At the DFT (r2SCAN) level, cleavage through a sheet of La on Cu sites in the (100) plane of Cu (Fm-3m) (3.92 La per nm² or 1 per 4 primitive cells of the plane, neutral cell, cut between atomic planes 1.79 Å apart) (remark: this method missed its lab check) shows a change in relaxed cleavage energy per lanthanum atom (energy of segregation from the crystal to the cleaved surface, negative means embrittlement) of -3.50 eV and a relative change in relaxed work of separation with respect to the pure crystal of -63.1 %.